First-principles data

* ScAuGe (P63mc, no. 186), (10-12) surface: PBEsol surface energy 1.33 J/m²
* Ta2Mo3 (I4/mmm, no. 139), (110) surface: r2SCAN work function 4.61 eV
* LaOs2Si2 (I4/mmm, no. 139), (001) surface: PET-MAD, on structures that it relaxed and DFT didn't (remark: on (001), with the saddle 0.45 eV below the gas) barrier to splitting gaseous H2O by a learned potential, which relaxed the structures 0.00 eV
* YScS2 (R-3m, no. 166): r2SCAN net magnetic moment 0.00 μB per atom
* Mg2CdTeSe2 (Imm2, no. 44): r²SCAN+rVV10 density 4.28 g/cm³, energy above competing phases 64 meV/atom, cohesive energy 3.23 eV/atom
* LaPr3Co8Sb8 (P4/mmm, no. 123): r2SCAN (remark: 4f moments left out; the magnetic order is undecided) net magnetic moment 0.00 μB per atom
* GdCo3B2 (P6/mmm): r2SCAN density 9.06 g/cm³, energy above competing phases 35 meV/atom, cohesive energy 5.44 eV/atom, states at Fermi level 0.34 per eV per atom
* La2MgO4 (Cmce, no. 64): HSE06 (on a learned potential's structures, which DFT didn't relax again where its forces were small, with any size correction from that potential's own relaxations, and in HSE06's lattice) migration barrier for interstitial Cu along the easiest path, by HSE06 0.184 eV